{"formula": "Ag2Bi2KNa2Rb", "sg": "Pm", "xc": "r2SCAN", "mean distance from K to its 15 nearest neighbours [Å]": 3.847, "mean distance from Na to its 15 nearest neighbours [Å]": 3.859}